DFT results

Formula & Space group & System & Theory & Ionization potential [eV] \\
\hline
In$_3$Ga$_2$As$_5$(11-20) slab & Cm, No. 8 & slab thickness = 6.3 Å & WC & 4.98 \\